First-principles data

When NaLiTa2O6 (R3) (1 + 1 superlattice) is calculated with RPA@r2SCAN, the ΔH_f is -2.9 eV/atom. When GdCu2 (Imma) is calculated with DFT-HSE06, the mean atomic volume is 19 Å³ per atom. We ran DFT-HSE06 on NaNbO3 (P4mm) and found that its median optical excitation energy is 7.930 eV. We ran HSE03 on MnCo2Sn (P4/mmm) and found that its calculated energy gap is 0.0 eV. When PdPtAuZn (P4/mmm) (2 + 2 superlattice) is calculated with DFT-r2SCAN, the density of states N(E) averaged over approximately E_F ± 0.4 eV is 0.578 states/eV per atom. We ran SCAN on YbNiPtAs2 (Cmme) (periodic 1/1 multilayer) (remark: doubtful) and found that its density of states N(E) averaged over approximately E_F ± 0.4 eV is 0.446 states/eV per atom. We ran HSE12 on HfZrNi2Si4 (P4mm) and found that its mean atomic volume is 15 Å³ per atom. We ran DFT-r2SCAN on ZrNb2N (P4/nmm) and found that its density of states N(E) averaged over approximately E_F ± 0.4 eV is 0.751 states/eV per atom. We ran DFT-PBEsol on Sn2MoWO8 (Imm2) (periodic 1/1 multilayer) and found that its density of states N(E) averaged over approximately E_F ± 0.4 eV is 0.361 states/eV per atom, its DOS spin polarization near E_F is 12.33 % and its largest local spin magnetic moment μ_spin is 1.818 Bohr magnetons. We ran DFT (LDA) on PbSeS (P2/m) (periodic 1/1 multilayer) and found that its median optical excitation energy is 2.595 eV. We ran HISS on FeCo2Zn (Fm-3m) and found that its magnetic moment per atom is 1.6 μB per atom. When a 2D form of GaAlSeS (2L, θ = 180°, Se atop Se) is calculated with r2SCAN-L (remark: doubtful), the E_vac − E_CBM is 3.3 eV.